Simulation summary

According to DFT (PBEsol), AlScYN$_3$ (P3m1) (remark: doubtful: the gap is so narrow that the bands may be inverted) has a reciprocal of the direction-averaged inverse hole effective mass of 0.419 m₀.